Calculated properties

- ordered GeS0.5Se0.5 (No. 26), atomically thin sheet, 1L: rev-vdW-DF2 cleaving energy 0.5 J/m^2
- Mo1 S1 Te1 (No. 156), atomically thin sheet, 4-layer-thick film: PBE+D3(BJ) cleaving energy 0.7 J/m^2
- Hf1 S1 Se1 (No. 164), atomically thin sheet, 2-layer-thick film: LDA cleaving energy 0.2 J/m^2
- 4H-SnS2, atomically thin sheet, 2-layer-thick film: optB86b-vdW cleaving energy 0.3 J/m^2
- γ-InSe (R3m), sheet, 2 layers: PBE+D3(BJ) cleaving energy 0.3 J/m^2
- Cl1 I1 Ni1 O8 (No. 146), atomically thin sheet, 1L: rVV10 cleaving energy 0.3 J/m^2
- α-SnO, atomically thin sheet, 2-layer-thick film: PBE+D3(BJ) cleaving energy 0.6 J/m^2
- Cu2SO4 (Fddd), sheet, 1 layer: r²SCAN+D3(BJ) cleaving energy 0.6 J/m^2
- Janus SnSSe (No. 156), atomically thin sheet, 2-layer-thick film: LDA cleaving energy 0.2 J/m^2
- ordered InSe0.5S0.5 (No. 164), atomically thin sheet, 1L: PBE+D3(BJ) cleaving energy 0.3 J/m^2
- ordered PtS0.4Se1.6 (No. 12), atomically thin sheet, 1L: PBE+D3(BJ) cleaving energy 0.6 J/m^2
- graphite (C) (No. 194), atomically thin sheet, 3-layer-thick film: rVV10 cleaving energy 0.5 J/m^2
- tetradymite-type Sb2SeTe2 (R-3m), sheet, 2 layers: PBE+D3(BJ) cleaving energy 0.5 J/m^2
- BN (Fmm2), sheet, 2 layers: LDA (remark: doubtful: it includes the strain energy of another functional's geometry) cleaving energy 0.1 J/m^2
- ordered PtS0.5Se1.5 (No. 6), atomically thin sheet, 2-layer-thick film: r²SCAN+D3(BJ) cleaving energy 0.5 J/m^2
- Hf3 Se8 Ta1 (No. 12), atomically thin sheet, 2-layer-thick film: PBE+D3(BJ) cleaving energy 0.5 J/m^2
- Ge1 Sb2 Te4 (No. 160), atomically thin sheet, 2-layer-thick film: rVV10 cleaving energy 0.5 J/m^2
- ZrNCl (R-3m), sheet, 2 layers: vdW-DF-C09 cleaving energy 0.3 J/m^2
- Hf1 Pt2 S1 Se5 (No. 8), atomically thin sheet, 2-layer-thick film: PET-OMat-S+D3(BJ) (machine-learned potential) (remark: doubtful: the cells may differ in a second way, such as a distortion that only some of them made, so their differences needn't come from the stated change) cleaving energy 0.5 J/m^2
- S1 Sb2 Se1 Te1 (No. 6), atomically thin sheet, 3-layer-thick film: PBE+D3(BJ) cleaving energy 0.4 J/m^2
- In6 S1 Se3 Te2 (No. 8), atomically thin sheet, 2-layer-thick film: PBE+D3(BJ) cleaving energy 0.3 J/m^2
- ordered W0.5Mo0.5S2 (No. 51), atomically thin sheet, 2-layer-thick film: optB88-vdW cleaving energy 0.4 J/m^2
- SiS2 (P42/nmc), sheet, 2 layers: r²SCAN+D3(BJ) cleaving energy 0.3 J/m^2
- 1T-TaS2, atomically thin sheet, 3-layer-thick film: PBE+D3(BJ) cleaving energy 0.6 J/m^2
- Bi1 Sb1 Te3 (No. 160), atomically thin sheet, 2-layer-thick film: PET-MAD-S 1.6+D3(BJ) (machine-learned potential) cleaving energy 0.4 J/m^2
- β-GaS (No. 194), atomically thin sheet, 1L: revPBE+D3(BJ) (remark: doubtful: the cell isn't fully relaxed) cleaving energy 0.5 J/m^2
- Se2 Ta1 (No. 194), atomically thin sheet, 3-layer-thick film: PBE+D3(BJ) cleaving energy 0.6 J/m^2
- O6 Sn5 Zn1 (No. 6), atomically thin sheet, 2-layer-thick film: PBE+D3(BJ) cleaving energy 0.5 J/m^2
- Bi2OS2 (P4/nmm), sheet, 1 layer: PBE+D3(BJ) cleaving energy 0.7 J/m^2
- S2 Se2 Sn1 Zr1 (No. 6), atomically thin sheet, 1L: PBE+D3(BJ) cleaving energy 0.4 J/m^2
- 1T'-MoTe2, atomically thin sheet, 1L: PBE+D3(BJ) cleaving energy 0.6 J/m^2
- In3 S1 Se1 Te1 (No. 8), atomically thin sheet, 2-layer-thick film: PBE+D3(BJ) cleaving energy 0.3 J/m^2